{"formula": "free sheet of graphene", "case": "one impact of a neutral 50 eV Ar atom, incident along the normal, on a line that passes 1.10 Å from C at the top and 1.11 Å from C at the top, slab at 0 K", "xc": "PBEsol on r2SCAN geometries", "remark": "not checked against measurements; a longer run might end differently; one trajectory, not a mean", "net impact-induced energy change after slab relaxation, counting departed species at rest and taking the unimpacted slab plus free projectile as zero [eV]": 8.13}
{"formula": "bare Ru(0001)", "case": "one impact of a neutral 50 eV Ar atom, incident along the normal, aimed at a point 0.1 Å from the highest Ru atom, on a line that passes 0.10 Å from Ru at the top and 1.48 Å from Ru 2.0 Å below the top, slab at 0 K", "xc": "PBEsol on r2SCAN geometries", "remark": "not checked against measurements; one trajectory, not a mean", "net impact-induced energy change after slab relaxation, counting departed species at rest and taking the unimpacted slab plus free projectile as zero [eV]": 9.53}
{"formula": "monolayer of WSe2", "case": "one impact of a neutral 50 eV Ar atom, incident along the normal, on a line that passes 1.12 Å from Se at the top and 1.16 Å from W 1.7 Å below the top, slab at 0 K", "xc": "r2SCAN meta-GGA", "remark": "not checked against measurements; a longer run might end differently; one trajectory, not a mean", "net impact-induced energy change after slab relaxation, counting departed species at rest and taking the unimpacted slab plus free projectile as zero [eV]": 15.28}
{"formula": "β-Si3N4(0001) carrying 6.0 nm⁻² NH2 and 6.0 nm⁻² NH, NH2-to-Cl exchanged at 6.0 nm⁻²", "case": "one impact of a neutral 25 eV Ar atom, incident along the surface normal, on a trajectory passing 0.08 Å from the H atom 0.7 Å above the top and 0.49 Å from the N atom 0.1 Å below the top, substrate at 0 K", "xc": "r2SCAN+rVV10 on r2SCAN geometries", "remark": "not checked against measurements; one trajectory, not a mean", "net impact-induced energy change after slab relaxation, counting departed species at rest and taking the unimpacted slab plus free projectile as zero [eV]": 2.03}
{"formula": "bare m-HfO2(-111) surface", "case": "one impact of a neutral 25 eV O atom, incidence along the surface normal, lateral distance 0.80 Å to the O atom 1.2 Å below the top and 1.59 Å to the Hf atom 1.2 Å below the top, slab temperature 0 K", "xc": "r2SCAN meta-GGA", "remark": "not checked against measurements; one trajectory, not a mean", "ΔE_final of the relaxed O-holding slab and everything that left it, at rest, relative to the untouched slab plus free O [eV]": -1.86}
{"formula": "non-crystalline SiO2 with F, in reconstructed form", "case": "one impact of a neutral 25 eV Kr atom, incidence along the surface normal, lateral distance 0.56 Å to the F atom 1.4 Å below the top and 0.92 Å to the Si atom 2.3 Å below the top, slab temperature 0 K", "xc": "RPBE on r2SCAN geometries", "remark": "not checked against measurements; the slab is thin for this impact; one trajectory, not a mean; a learned potential made the glass", "net impact-induced energy change after slab relaxation, counting departed species at rest and taking the unimpacted slab plus free projectile as zero [eV]": 3.70}
{"formula": "initially bare Si(100), with buckled dimers (p(2×2)), after adding 10.2 Cl per nm²", "case": "one impact of a neutral 15 eV Ar atom, incident along the normal, aimed at a point 0.1 Å from the highest atom, which is Cl, on a line that passes 0.10 Å from Cl 1.0 Å above the top and 1.68 Å from Si at the top, slab at 0 K", "xc": "r2SCAN meta-GGA", "remark": "not checked against measurements; one trajectory, not a mean", "net impact-induced energy change after slab relaxation, counting departed species at rest and taking the unimpacted slab plus free projectile as zero [eV]": 3.71}
{"formula": "GaN(0001) with θ(Cl) = 3/4 ML, 1 ML being one per top Ga", "case": "one impact of a neutral 50 eV Ar atom, normal incidence, aimed 0.1 Å from the highest atom (Cl), path passing 0.13 Å from Cl 2.1 Å above the top and 0.40 Å from Ga at the top, slab at 0 K", "xc": "PBEsol on r2SCAN geometries", "remark": "not checked against measurements; one trajectory, not a mean", "net impact-induced energy change after slab relaxation, counting departed species at rest and taking the unimpacted slab plus free projectile as zero [eV]": 3.81}
{"formula": "bare Cu(100)", "case": "one impact of a neutral 25 eV Ar atom, incident along the normal, aimed at a point 0.1 Å from the highest Cu atom, on a line that passes 0.10 Å from Cu at the top and 1.69 Å from Cu 1.8 Å below the top, slab at 0 K", "xc": "r2SCAN+rVV10 on r2SCAN geometries", "remark": "not checked against measurements; one trajectory, not a mean; too near zero to tell its sign", "net impact-induced energy change after slab relaxation, counting departed species at rest and taking the unimpacted slab plus free projectile as zero [eV]": 0.08}